Computed values

DFT-PBE predicts that NbO$_{6}$RuSr$_{2}$ [C2/m, No. 12] (under uniaxial strain of +2% in the [010] direction) has a density of states within about 0.2 eV of the Fermi energy of 0.314 states/eV per atom, a spin polarization near the Fermi level of -82.14 % and a largest single-site spin moment (m$_{max}$) of 0.796 μ_B.

revPBE+D3(BJ) gives Mg2AgCd [Fm-3m] (at 8 GPa) a density of states within about 0.2 eV of the Fermi energy of 0.239 states/eV per atom and a mean carrier speed at the Fermi energy of 13.27 10⁵ m/s.

AM05 gives LaIrSi3 [I4mm] (-2.25% biaxial strain in the (110) plane, other dimensions held) a density of states within about 0.2 eV of the Fermi energy of 0.319 states/eV per atom, an elastic strain energy of 19.41 meV atom⁻¹ and an average in-plane stress (tensile positive) of -8.143 GPa.

DFT-PBEsol gives Ag$_{4}$AsCl [R$\bar{3}$m, No. 166] a density of states within about 0.2 eV of the Fermi energy of 0.200 states/eV per atom.